[HSE] ordered Zn0.5Cd0.25Hg0.25S0.75Se0.25 (space group Pm, No. 6), -2.4% (001) biaxial strain: calculated band gap E_g = 1.52 eV
[HSE] C4VW3 (space group Amm2, No. 38): calculated band gap E_g = 0.00 eV
[HSE] magnesium boronitride (space group P4/mmm, No. 123), +1% (001) biaxial strain: calculated band gap E_g = 1.15 eV
[PBEsol+D3(BJ)] ordered In0.75Al0.25P0.75As0.25 (space group Amm2, No. 38), +2.4% (010) biaxial strain: calculated band gap E_g = 0.42 eV